{"compound": "As2BiSbSc2Y2", "space_group": "Pm", "method": "r²SCAN+SOC", "remark": "doubtful: it includes the strain energy of another functional's geometry", "E_mix (ref. ScYAsSb and ScYAsBi, both R3m) [meV per atom]": 0.782}
{"compound": "Sc4Y4As4Bi3Sb", "space_group": "R3m", "method": "SCAN+rVV10", "remark": "doubtful: it includes the strain energy of another functional's geometry", "E_mix (ref. ScYAsSb and ScYAsBi, both R3m) [meV per atom]": 0.735}